Relaxed structures from a DFT study of Si on Hf's site near the interface of amorphous HfO2 on amorphous InGaZn4O7

They can include metastable forms and reference structures, such as a clean host or a free molecule. Learned potentials proposed many of the starting structures, and made any amorphous part.

A periodic cell (Ga11Hf39In11O157SiZn44), relaxed in r2SCAN:
263
Lattice="11 0 0 0 11 0 0 0 26.5684" pbc="T T T"
O 4.431 8.561 0.145
O 10.972 7.117 0.585
In 1.498 2.579 0.715
O 2.94 6.458 0.665
O 9.724 9.507 0.921
O 6.78 8.95 0.962
Zn 0.133 10.834 1.009
Zn 7.339 7.086 1.136
O 6.159 5.53 1.326
O 1.872 9.974 1.293
Zn 5.899 1.762 1.405
O 1.312 4.49 1.405
Zn 2.851 8.36 1.413
O 5.175 10.951 1.528
In 7.989 10.501 1.626
O 10.852 1.614 1.958
Zn 4.421 6.021 1.98
Zn 3.309 0.066 2.067
Zn 10.139 7.938 2.19
O 7.792 1.446 2.303
O 2.616 1.878 2.363
Zn 5.519 9.141 2.536
O 5.402 3.2 2.577
Ga 9.295 2.368 2.742
O 8.887 4.133 2.66
Zn 6.914 4.337 2.695
O 8.408 7.263 2.797
O 4.199 7.81 2.873
Zn 1.46 5.183 3.155
Zn 0.976 1.837 3.626
O 3.438 5.414 3.596
O 0.104 6.503 3.639
O 7.014 9.972 3.609
In 3.711 3.201 3.692
O 10.224 9.192 3.923
O 3.939 10.61 3.959
In 9.009 5.721 4.111
Zn 5.735 0.251 4.383
O 1.69 3.523 4.372
O 9.935 1.88 4.486
Zn 8.189 8.748 4.529
O 7.064 4.872 4.616
Ga 3.569 7.052 4.593
O 2.153 8.384 4.556
Ga 0.372 7.961 4.747
Zn 10.105 10.957 4.75
O 1.248 0.325 5.039
O 4.977 2.069 5.037
Ga 2.714 10.061 5.146
Zn 6.344 3.347 5.461
O 8.202 7.205 5.676
O 4.994 7.387 5.719
Zn 0.994 4.714 5.829
O 9.992 4.975 5.848
Zn 9.52 3.068 6.073
Zn 6.479 6.147 6.068
O 8.837 10.358 6.112
O 2.34 6.127 6.179
O 5.956 10.852 6.39
O 0.032 7.92 6.544
Ga 1.149 1.389 6.58
O 7.732 2.415 6.725
Zn 4.643 1.326 6.788
O 0.441 3.041 6.849
O 5.323 4.518 6.845
Zn 5.312 8.986 6.768
O 3.259 9.517 6.869
Ga 7.646 0.492 6.95
Zn 3.668 5.32 7.349
In 9.393 6.601 7.317
O 2.802 1.142 7.363
Zn 10.223 9.571 7.388
Zn 1.964 7.733 7.459
O 10.96 0.41 7.603
O 7.561 5.57 8.015
In 6.526 3.698 8.418
O 6.286 8.392 8.404
O 5.16 2.06 8.533
Ga 2.592 10.506 8.463
Zn 0.587 3.924 8.627
O 2.559 4.182 8.733
O 10.642 5.609 8.694
O 1.29 9.184 8.664
O 7.602 0.296 8.771
O 3.438 7.011 8.772
O 9.354 8.409 8.766
Zn 3.223 2.394 9.201
Ga 0.11 1 9.348
Zn 4.575 8.457 9.506
In 6.651 6.547 9.636
Zn 5.617 0.556 9.659
O 10.562 2.683 9.713
O 4.057 10.316 9.654
O 1.911 0.857 9.76
In 7.702 9.411 9.861
O 5.271 4.953 10.007
In 3.199 5.559 10.256
In 10.943 8.961 10.292
O 10.018 10.922 10.308
Zn 8.159 1.372 10.439
O 7.274 3.16 10.422
Ga 10.203 5.934 10.413
O 8.368 6.171 10.879
O 5.995 8.136 10.928
O 6.785 0.038 11.128
O 3.89 2.188 11.07
O 0.484 7.079 11.082
Zn 5.452 3.358 11.313
O 8.979 8.946 11.541
In 3.014 0.161 11.626
Zn 8.357 4.295 11.606
O 1.538 9.685 11.637
Zn 10.725 2.688 11.665
O 10.354 4.593 11.711
O 2.21 4.695 11.885
O 3.771 6.92 12.012
Zn 2.131 7.984 12.079
O 9.025 1.664 12.237
Zn 9.665 10.73 12.232
Zn 2.504 2.81 12.524
Zn 8.351 7.44 12.543
O 0.937 1.668 12.699
Ga 5.13 8.088 12.665
O 4.5 9.905 12.768
Zn 0.537 5.675 12.888
Zn 6.268 10.864 12.967
O 5.212 4.098 13.152
Zn 3.637 5.302 13.163
O 6.602 7.079 13.39
O 3.584 1.316 13.549
O 8.262 4.16 13.568
O 1.496 7.243 13.745
O 6.474 1.719 13.823
Ga 8.222 2.313 13.807
O 9.678 6.718 13.841
Zn 6.576 5.163 13.958
O 10.191 10.128 13.953
Zn 10.835 8.303 14.221
O 2.866 3.776 14.326
O 7.019 9.61 14.289
Zn 0.292 1.145 14.416
O 4.477 7.923 14.617
Zn 3.891 10.673 14.639
Hf 4.79 2.463 14.712
O 0.327 4.588 14.801
O 9.327 1.487 15.031
O 2.224 9.928 15.126
Hf 9.373 5.325 15.327
Hf 8.65 10.315 15.34
Si 1.815 4.398 15.41
Hf 2.575 7.897 15.442
Hf 6.474 7.838 15.479
O 7.335 5.922 15.646
O 2.572 5.81 15.861
O 4.803 0.873 16.033
O 8.447 8.339 16.037
O 5.12 3.909 16.117
O 0.597 8.143 16.089
O 0.787 1.238 16.23
O 8.359 3.766 16.186
O 7.561 0.562 16.503
O 10.095 10.105 16.701
O 2.049 3.581 16.786
O 5.873 9.131 16.919
Hf 1.236 10.373 16.94
O 5.261 6.488 17.026
O 9.905 6.076 17.081
Hf 8.905 2.063 17.183
O 2.915 8.644 17.299
Hf 6.761 4.655 17.399
Hf 10.043 8.101 17.393
Hf 3.633 4.875 17.529
Hf 5.901 0.155 17.662
O 10.378 3.544 18.029
O 2.148 0.571 18.236
Hf 1.053 2.216 18.248
Hf 4.575 7.985 18.219
O 7.4 2.825 18.287
O 10.225 1.049 18.374
O 0.317 9.342 18.637
O 5.145 4.271 18.682
O 7.804 5.785 18.718
O 3.209 6.361 18.781
O 8.76 8.613 18.921
O 4.843 9.904 18.948
O 7.56 0.261 18.991
O 5.178 1.487 19.217
O 2.513 3.824 19.161
Hf 9.704 5.087 19.199
O 0.414 6.76 19.41
Hf 9.415 10.571 19.567
O 5.708 7.432 19.884
Hf 4.274 3.163 20.195
Hf 7.318 1.96 20.344
Hf 1.888 5.574 20.323
O 0.768 1.908 20.365
O 8.781 3.583 20.371
Hf 7.737 7.641 20.351
Hf 1.086 8.677 20.385
O 2.483 10.189 20.639
Hf 4.433 10.913 20.581
O 0.052 4.585 20.732
O 9.076 1.091 20.863
O 9.03 6.315 20.989
O 10.933 10.252 21.035
O 6.006 3.381 21.139
O 2.647 7.47 21.094
O 3.442 1.592 21.228
O 8.421 9.466 21.297
O 6.253 0.465 21.416
O 3.558 4.78 21.403
Hf 10.234 2.696 21.472
Hf 4.766 7.313 21.744
Hf 1.636 0.673 21.808
O 4.814 9.392 21.886
O 0.022 7.854 22.053
O 6.795 7.934 22.216
O 1.398 5.703 22.474
Hf 10.202 5.861 22.597
O 7.806 2.436 22.72
O 1.573 2.95 22.72
O 5.837 5.834 22.653
Hf 6.699 9.984 22.706
O 10.856 1.024 22.912
Hf 10.027 9.796 22.886
Hf 6.558 3.995 23.039
O 1.479 9.64 23.067
O 10.282 3.85 23.188
Hf 2.817 4.318 23.302
Hf 1.708 7.591 23.38
O 3.762 7.417 23.482
O 4.648 3.355 23.602
O 8.326 5.416 23.558
O 8.371 10.793 23.589
O 2.469 0.819 23.759
O 8.974 8.148 23.766
Hf 7.167 7.042 24.144
O 5.777 0.54 24.223
Hf 0.477 2.36 24.435
O 0.038 6.695 24.519
O 6.194 8.874 24.54
Hf 7.792 1.427 24.632
Hf 4.125 1.731 24.817
O 2.524 5.665 24.826
Zn 9.152 4.062 24.948
O 10.747 9.757 24.88
O 7.189 3.486 25.042
Hf 1.853 10.333 25.046
O 9.568 2.03 25.151
O 2.417 2.988 25.248
O 5.663 6.046 25.271
O 2.145 8.322 25.272
Hf 3.974 7.093 25.504
O 0.04 4.069 25.707
Hf 9.904 8.095 25.672
O 3.708 10.948 25.79
O 0.912 0.935 26.034
O 8.22 7.039 25.959
Hf 5.611 10.119 26.088
O 7.293 0.363 26.338
Zn 5.897 4.329 26.305
Hf 1.104 5.689 26.342
O 5.008 2.569 26.395

A periodic cell (Ga11Hf39In11O157SiZn44, charge +1, net moment 1 μB), relaxed in r2SCAN:
263
Lattice="11 0 0 0 11 0 0 0 26.5684" pbc="T T T"
O 4.429 8.55 0.125
O 2.927 6.435 0.647
O 10.952 7.122 0.591
In 1.477 2.583 0.721
O 9.715 9.516 0.904
O 6.759 8.963 0.972
Zn 0.129 10.836 1.031
Zn 7.323 7.101 1.147
O 1.876 9.974 1.238
O 6.152 5.539 1.321
Zn 5.872 1.767 1.414
O 1.266 4.49 1.402
Zn 2.854 8.358 1.407
O 5.153 10.956 1.517
In 7.975 10.507 1.629
O 10.837 1.612 1.96
Zn 4.411 6.013 1.984
Zn 3.291 0.068 2.069
Zn 10.127 7.939 2.203
O 7.775 1.452 2.296
O 2.599 1.878 2.362
O 5.382 3.218 2.567
Zn 5.503 9.151 2.554
Ga 9.279 2.37 2.747
O 8.877 4.136 2.66
Zn 6.904 4.342 2.698
O 8.394 7.268 2.802
O 4.181 7.809 2.859
Zn 1.441 5.18 3.156
Zn 0.959 1.841 3.636
O 3.42 5.415 3.59
O 0.091 6.506 3.639
O 7.005 9.977 3.614
In 3.699 3.202 3.697
O 10.219 9.194 3.919
O 3.934 10.603 3.952
In 9 5.721 4.116
Zn 5.727 0.254 4.394
O 1.679 3.525 4.372
O 9.926 1.878 4.486
Zn 8.177 8.749 4.539
O 7.056 4.87 4.616
Ga 3.556 7.05 4.593
O 2.145 8.384 4.553
Ga 0.364 7.961 4.751
Zn 10.1 10.955 4.755
O 1.244 0.324 5.043
O 4.971 2.071 5.037
Ga 2.71 10.059 5.148
Zn 6.341 3.347 5.469
O 8.197 7.201 5.683
O 4.992 7.39 5.704
Zn 0.99 4.71 5.838
O 9.99 4.971 5.85
Zn 9.518 3.065 6.078
Zn 6.472 6.147 6.066
O 8.834 10.353 6.115
O 2.34 6.123 6.181
O 5.952 10.851 6.395
O 0.028 7.916 6.547
Ga 1.148 1.382 6.59
O 7.729 2.41 6.733
Zn 4.642 1.329 6.792
Zn 5.315 8.98 6.766
O 0.437 3.033 6.857
O 5.33 4.52 6.855
O 3.26 9.511 6.868
Ga 7.644 0.486 6.956
Zn 3.668 5.31 7.349
In 9.395 6.591 7.322
O 2.803 1.136 7.368
Zn 10.217 9.564 7.391
Zn 1.964 7.723 7.463
O 10.963 0.398 7.614
O 7.575 5.555 8.03
In 6.54 3.686 8.422
O 6.293 8.379 8.402
O 5.167 2.057 8.539
Ga 2.599 10.495 8.462
Zn 0.587 3.912 8.637
O 2.562 4.17 8.737
O 10.646 5.6 8.702
O 1.301 9.171 8.673
O 7.603 0.285 8.777
O 3.444 6.998 8.775
O 9.359 8.4 8.777
Zn 3.229 2.384 9.205
Ga 0.117 0.986 9.358
Zn 4.583 8.445 9.494
In 6.661 6.532 9.644
Zn 5.638 0.544 9.651
O 10.575 2.668 9.737
O 4.07 10.307 9.653
O 1.919 0.843 9.767
In 7.708 9.399 9.865
O 5.282 4.938 10.025
In 3.209 5.544 10.254
In 10.949 8.949 10.295
O 10.017 10.915 10.32
O 7.291 3.142 10.437
Ga 10.203 5.919 10.421
Zn 8.179 1.358 10.462
O 8.371 6.152 10.901
O 6.002 8.127 10.926
O 6.798 0.032 11.138
O 3.9 2.174 11.077
O 0.482 7.065 11.099
Zn 5.468 3.337 11.314
In 3.038 0.138 11.609
Zn 8.373 4.27 11.621
O 8.987 8.93 11.554
O 1.548 9.673 11.642
Zn 10.745 2.666 11.688
O 10.365 4.575 11.72
O 2.228 4.678 11.892
O 3.775 6.907 12.027
Zn 2.132 7.967 12.074
Zn 9.658 10.706 12.239
O 9.046 1.646 12.284
Zn 2.529 2.786 12.53
Zn 8.357 7.423 12.553
O 0.962 1.656 12.732
Ga 5.138 8.082 12.653
O 4.514 9.897 12.775
Zn 0.564 5.645 12.876
Zn 6.279 10.868 12.976
O 5.244 4.075 13.17
Zn 3.67 5.271 13.151
O 6.598 7.07 13.398
O 3.627 1.312 13.56
O 8.296 4.147 13.595
O 1.483 7.231 13.75
O 6.523 1.706 13.875
Ga 8.274 2.301 13.866
O 9.653 6.71 13.891
Zn 6.603 5.156 13.966
O 10.212 10.128 13.969
Zn 10.826 8.28 14.233
O 2.884 3.76 14.335
O 7.051 9.6 14.282
Zn 0.317 1.072 14.425
O 4.481 7.925 14.625
Zn 3.862 10.666 14.637
Hf 4.822 2.459 14.724
O 0.334 4.583 14.782
O 9.414 1.487 15.102
O 2.186 9.881 15.066
Hf 9.371 5.275 15.331
Hf 8.656 10.318 15.345
Si 1.818 4.391 15.396
Hf 2.591 7.856 15.405
Hf 6.481 7.841 15.474
O 7.351 5.933 15.657
O 2.586 5.799 15.848
O 4.787 0.86 16.044
O 0.6 8.121 16.121
O 8.438 8.36 16.077
O 8.29 3.737 16.2
O 5.116 3.904 16.157
O 0.927 1.17 16.272
O 7.534 0.577 16.465
O 10.129 10.089 16.681
O 2.006 3.592 16.785
O 5.863 9.147 16.904
Hf 1.225 10.217 16.907
O 5.278 6.51 17.024
O 9.897 6.057 17.094
Hf 8.812 2.056 17.272
O 2.903 8.683 17.27
Hf 6.755 4.716 17.433
Hf 10.014 8.077 17.41
Hf 3.633 4.854 17.523
Hf 5.885 0.168 17.645
O 2.205 0.627 18.049
O 10.343 3.527 17.951
Hf 4.57 8.001 18.203
O 10.247 1.053 18.343
Hf 0.98 2.299 18.285
O 7.393 2.936 18.382
O 0.326 9.345 18.638
O 5.151 4.337 18.714
O 3.187 6.379 18.744
O 7.817 5.873 18.765
O 7.628 0.402 18.94
O 8.756 8.659 18.932
O 4.86 9.915 18.939
O 2.571 3.807 19.122
O 5.146 1.5 19.194
Hf 9.741 5.104 19.211
O 0.383 6.793 19.434
Hf 9.43 10.612 19.587
O 5.702 7.455 19.865
Hf 4.288 3.164 20.194
O 0.847 1.823 20.308
Hf 1.902 5.58 20.288
Hf 7.747 7.609 20.325
Hf 7.366 2.024 20.419
O 8.847 3.635 20.407
O 0.24 4.401 20.432
Hf 1.09 8.676 20.389
O 2.486 10.231 20.521
Hf 4.456 10.933 20.572
O 9.142 1.152 20.874
O 9.097 6.331 21.012
O 10.954 10.264 21.033
O 6.007 3.426 21.144
O 2.654 7.492 21.097
O 3.473 1.589 21.275
O 8.435 9.492 21.299
O 6.293 0.461 21.37
O 3.511 4.774 21.404
Hf 10.359 2.762 21.454
Hf 4.766 7.335 21.727
Hf 1.663 0.643 21.828
O 4.804 9.416 21.883
O 0.037 7.93 22.089
O 6.803 7.945 22.194
O 1.298 5.723 22.423
O 5.824 5.851 22.62
O 7.711 2.418 22.72
O 1.477 2.947 22.662
Hf 6.696 9.991 22.684
Hf 10.083 6.046 22.781
O 10.857 1.009 22.895
Hf 10.015 9.809 22.855
O 1.608 9.664 23.039
Hf 6.506 4.011 23.074
O 10.235 3.968 23.108
Hf 2.73 4.321 23.277
Hf 1.737 7.599 23.366
O 3.782 7.424 23.477
O 4.586 3.389 23.596
O 8.24 5.403 23.627
O 8.358 10.745 23.621
O 9.028 8.004 23.698
O 2.41 0.884 23.798
O 5.757 0.565 24.202
Hf 7.114 7.059 24.15
Hf 0.471 2.326 24.438
O 6.205 8.9 24.525
Hf 7.756 1.417 24.623
O 0.057 6.721 24.578
Hf 4.107 1.756 24.813
O 2.48 5.695 24.775
O 10.759 9.728 24.822
Zn 9.136 4.028 24.922
O 9.555 2.028 25.095
O 7.156 3.452 25.061
Hf 1.862 10.331 25.055
O 2.386 3.029 25.222
O 5.645 6.025 25.252
O 2.154 8.323 25.264
Hf 3.956 7.078 25.504
O 0.019 4.07 25.672
Hf 9.895 8.113 25.696
O 3.707 10.951 25.765
O 0.895 0.937 26.035
O 8.186 7.107 25.954
Hf 5.598 10.124 26.092
O 7.275 0.367 26.333
Zn 5.884 4.321 26.327
Hf 1.084 5.688 26.335
O 4.96 2.577 26.405

A periodic cell (Ga11Hf39In11O157SiZn44), relaxed in HSE06:
263
Lattice="11 0 0 0 11 0 0 0 26.5684" pbc="T T T"
O 4.388 8.596 0.125
O 10.95 7.097 0.545
O 2.946 6.462 0.654
In 1.487 2.491 0.843
O 6.768 8.941 0.921
O 9.716 9.476 0.883
Zn 7.347 7.076 1.118
Zn 0.159 10.771 1.053
O 6.169 5.52 1.321
Zn 5.908 1.766 1.43
O 1.301 4.45 1.449
Zn 2.867 8.351 1.445
O 1.87 9.949 1.462
O 5.168 10.954 1.513
In 7.985 10.472 1.587
O 10.872 1.566 2.014
Zn 4.421 6 1.974
Zn 3.325 0.044 2.159
Zn 10.153 7.889 2.186
O 7.822 1.4 2.289
O 2.635 1.847 2.465
Zn 5.543 9.123 2.519
O 5.392 3.206 2.582
O 8.889 4.084 2.699
Zn 6.912 4.338 2.714
Ga 9.305 2.325 2.775
O 8.425 7.206 2.789
O 4.234 7.784 2.873
Zn 1.478 5.14 3.2
O 3.458 5.396 3.615
O 0.114 6.461 3.648
O 7.052 9.925 3.582
Zn 0.99 1.815 3.71
In 3.745 3.184 3.745
O 10.263 9.135 3.915
O 3.99 10.544 4.002
In 9.03 5.675 4.133
Zn 5.782 0.198 4.404
O 1.732 3.504 4.421
O 9.966 1.832 4.506
Zn 8.227 8.681 4.503
O 7.081 4.835 4.636
Ga 3.631 7.026 4.595
O 2.189 8.313 4.592
Ga 0.399 7.906 4.758
Zn 10.151 10.898 4.762
O 5.027 2.046 5.043
O 1.277 0.261 5.072
Ga 2.746 9.998 5.17
Zn 6.388 3.318 5.524
O 8.254 7.146 5.683
O 5.05 7.35 5.711
Zn 1.037 4.662 5.901
O 10.03 4.919 5.856
Zn 9.571 3.018 6.108
Zn 6.512 6.099 6.096
O 8.88 10.313 6.109
O 2.381 6.051 6.282
O 6.016 10.812 6.385
O 0.052 7.85 6.547
Ga 1.19 1.318 6.624
O 7.778 2.364 6.741
Zn 4.697 1.281 6.788
Zn 5.369 8.943 6.777
Ga 7.699 0.448 6.949
O 0.49 2.973 6.898
O 5.347 4.469 6.914
O 3.322 9.448 6.869
O 2.86 1.066 7.333
In 9.44 6.524 7.333
Zn 10.249 9.502 7.386
Zn 3.695 5.266 7.5
Zn 1.997 7.631 7.512
O 0.009 0.329 7.629
O 7.605 5.494 8.027
O 6.346 8.318 8.4
Ga 2.664 10.423 8.441
O 5.219 1.988 8.541
In 6.547 3.638 8.469
Zn 0.623 3.834 8.701
O 10.621 5.489 8.733
O 1.358 9.105 8.667
O 7.669 0.228 8.757
O 9.4 8.332 8.761
O 2.593 4.122 8.904
O 3.485 6.895 8.896
Zn 3.298 2.321 9.226
Ga 0.181 0.89 9.382
Zn 4.638 8.372 9.503
In 6.733 6.454 9.645
O 4.137 10.238 9.611
Zn 5.69 0.477 9.668
O 1.993 0.765 9.709
O 10.594 2.555 9.752
In 7.763 9.333 9.821
O 5.344 4.883 10.063
In 10.998 8.878 10.285
O 10.068 10.807 10.31
Zn 8.247 1.331 10.41
O 7.319 3.088 10.447
In 3.302 5.474 10.444
Ga 10.264 5.831 10.471
O 8.423 6.064 10.919
O 6.074 7.999 10.899
O 0.539 7.005 11.029
O 3.991 2.1 11.082
O 6.915 10.953 11.106
Zn 5.51 3.313 11.4
O 8.978 8.821 11.528
In 3.05 0.072 11.582
Zn 8.425 4.201 11.644
O 1.588 9.588 11.634
Zn 10.813 2.545 11.718
O 10.429 4.473 11.757
Zn 2.123 7.853 12.045
O 2.292 4.638 12.096
O 3.787 6.842 12.144
Zn 9.519 10.608 12.199
O 9.09 1.597 12.272
O 1.189 1.431 12.425
Zn 2.647 2.719 12.497
Zn 8.316 7.335 12.558
Ga 5.165 8.025 12.582
O 4.604 9.804 12.569
Zn 6.296 10.807 12.926
Zn 0.6 5.451 13.05
O 5.107 4.029 13.223
O 3.701 1.044 13.528
O 6.526 7.063 13.469
O 8.202 4.101 13.591
Zn 3.508 5.227 13.595
O 1.415 7.205 13.725
O 6.474 1.65 13.767
Ga 8.222 2.253 13.802
O 9.639 6.631 13.891
O 10.248 10.076 13.89
Zn 0.869 0.379 14.037
Zn 6.499 5.087 14.039
Zn 10.777 8.21 14.246
O 7.148 9.627 14.302
O 2.753 3.305 14.477
Zn 4.027 10.375 14.614
Hf 4.767 2.299 14.693
O 4.5 8.356 14.748
O 0.217 4.252 14.787
O 2.065 10.014 14.998
O 9.151 1.459 15.144
Hf 2.56 7.84 15.332
Si 1.368 3.186 15.361
Hf 9.372 5.239 15.356
O 3.136 5.921 15.423
Hf 8.745 10.352 15.369
O 0.858 1.675 15.523
Hf 6.544 7.892 15.516
O 7.351 5.941 15.644
O 5.137 3.876 16.014
O 4.817 0.776 16.058
O 0.653 7.951 16.11
O 8.502 8.385 16.115
O 8.257 3.786 16.23
O 10.347 10.078 16.562
O 7.6 0.396 16.674
O 1.874 3.653 16.855
O 5.325 6.526 17.003
O 5.905 9.096 17.036
Hf 1.358 10.275 16.973
Hf 3.54 4.891 17.142
O 9.851 6.057 17.117
Hf 8.79 2.073 17.174
O 2.897 8.807 17.172
Hf 6.663 4.701 17.373
Hf 10.126 8.062 17.426
Hf 5.861 0.098 17.698
O 1.958 0.836 17.964
O 10.262 3.549 18.057
Hf 4.501 7.971 18.177
O 10.142 1.045 18.325
O 7.27 2.807 18.284
O 3.046 6.332 18.449
Hf 0.896 2.395 18.521
O 4.939 4.28 18.517
O 0.421 9.349 18.608
O 7.701 5.819 18.726
O 8.813 8.665 18.929
O 4.687 9.916 18.953
O 7.423 0.231 19.116
O 5.094 1.509 19.232
Hf 9.571 5.138 19.211
O 2.304 3.822 19.291
O 0.297 6.829 19.351
Hf 9.31 10.631 19.597
O 5.635 7.467 19.833
Hf 4.183 3.246 20.091
Hf 1.82 5.673 20.172
Hf 7.187 1.99 20.323
Hf 7.671 7.719 20.311
O 8.646 3.635 20.355
Hf 1.054 8.772 20.406
O 0.603 1.999 20.494
O 2.374 10.335 20.553
Hf 4.349 10.979 20.575
O 10.925 4.67 20.757
O 2.679 7.576 20.79
O 8.958 1.131 20.866
O 8.961 6.403 20.948
O 10.847 10.331 21.041
O 5.891 3.416 21.12
O 3.324 1.674 21.173
O 3.584 5.007 21.233
O 8.338 9.512 21.293
O 6.13 0.538 21.47
Hf 9.988 2.748 21.578
Hf 4.697 7.356 21.686
Hf 1.568 0.738 21.836
O 4.704 9.435 21.887
O 10.946 7.957 22.062
O 6.704 7.985 22.169
O 1.386 5.881 22.347
Hf 10.192 5.899 22.508
O 5.774 5.878 22.649
O 7.862 2.544 22.668
Hf 6.576 10.041 22.732
O 10.834 1.151 22.939
O 1.721 3.2 22.94
Hf 9.895 9.846 22.865
Hf 6.538 4.055 22.987
O 1.574 9.713 22.987
O 10.294 3.935 23.208
Hf 2.937 4.628 23.165
O 3.594 7.255 23.381
Hf 1.567 7.689 23.424
O 8.28 5.477 23.462
O 4.619 3.462 23.636
O 8.284 10.87 23.558
O 2.378 0.953 23.77
O 8.853 8.244 23.779
Hf 7.108 7.073 24.107
O 5.734 0.576 24.24
Hf 0.527 2.452 24.495
O 10.977 6.725 24.468
O 6.067 8.884 24.507
Hf 7.755 1.48 24.665
O 10.767 9.681 24.761
Hf 4.064 1.854 24.858
Zn 9.132 4.116 24.906
O 2.465 5.649 24.865
O 7.178 3.551 24.975
Hf 1.835 10.414 24.994
O 9.54 2.079 25.111
O 2.154 8.396 25.244
O 5.602 6.102 25.258
Hf 3.907 7.136 25.479
O 2.395 2.889 25.57
Hf 9.86 8.088 25.65
O 10.984 4.096 25.728
O 3.664 0.003 25.753
O 8.194 7.001 25.913
O 0.825 0.872 26.044
Hf 5.56 10.16 26.081
O 7.296 0.354 26.314
Zn 5.906 4.378 26.273
O 5.11 2.575 26.374
Hf 1.091 5.626 26.4
